Calculated properties

tetragonal Be₂RbPS (I4mm) | derived from G0W0 with the Bethe-Salpeter equation (from r2SCAN) | calculated absolute offset of the optical energy gap from 3.1 eV: 0.06 eV
tetragonal Zn₂KPS (I4mm) | derived from G0W0 with the Bethe-Salpeter equation (from r2SCAN) | calculated absolute offset of the optical energy gap from 3.1 eV: 0.17 eV
orthorhombic SrLi₂H₄ (Cmmm) | derived from G0W0 with the Bethe-Salpeter equation (from r2SCAN) | calculated absolute offset of the optical energy gap from 3.1 eV: 0.44 eV